{"compound": "LiCdInSe3", "space_group": "P1, no. 1", "method": "optB86b-vdW", "computed energy band gap [eV]": 1.03}